DFT results

AgCu3Au4Sn4 in C2/m by HISS -> density of states within about 0.4 eV of the Fermi energy 0.245 states/eV per atom
CaPt₇Si₂Sr₂ in C2/m by DFT-r2SCAN -> density of states within about 0.4 eV of the Fermi energy 0.332 states/eV per atom